compound & space group & system & theory & remark & result & experiment \\
\hline
Ta$_3$TiO$_6$ & P6$_3$22 & - & r2SCAN+U & the magnetic order is undecided & largest atomic moment 0.78 μB; magnetisation 0.10 T; lead of parallel spins over the best other order 0.4 meV per magnetic atom & - \\
BaBiCuF7 & P21/c & - & DFT (r2SCAN) & - & formation energy -2.85 eV/atom & - \\
beta-tin selenide & - & - & G₀W₀@r2SCAN (with r2SCAN's spin-orbit coupling added) & - & computed least direct gap by G0W0 with spin-orbit coupling 0.73 eV; computed excess of the least direct gap over the band gap by G0W0 with spin-orbit coupling 0.09 eV & - \\
GaSe & Pa-3 & - & vdW-DF-cx & - & formation energy -0.36 eV/atom & GaSe (phase not stated): formation enthalpy = -161.2 kJ/mol \\
Fe3Ir4Ga & Im-3m & - & DFT (r2SCAN) & - & bulk modulus 257 GPa & - \\
MoNb$_2$Si$_2$ & P4/mbm & compare: mixture & PBEsol against the same mixture & - & energy in PBEsol above the mixture of its competing phases 41 meV per atom & - \\
Mg$_2$BiSe$_3$F & Pc & - & r2SCAN+rVV10 & - & net magnetic moment 0.00 μB/atom & - \\
CuLaSrN$_2$ & C2/m & - & DFT (r2SCAN) & - & density 5.88 g/cm³; energy above competing phases -20 meV/atom; cohesive energy 4.80 eV/atom & - \\
BPTeSe$_3$ & P1 & - & r2SCAN+rVV10 & - & formation energy -0.13 eV/atom & - \\
γ-nickel orthosilicate & - & (100) facet & r2SCAN+U & - & ionization energy 6.82 eV & - \\
Cu$_4$O & C2/c & - & DFT (r2SCAN) & - & volume 11.1 Å³/atom & - \\
CoSbO$_4$ & I4$_1$md & - & hybrid DFT (HSE06) & - & computed band gap 3.49 eV & - \\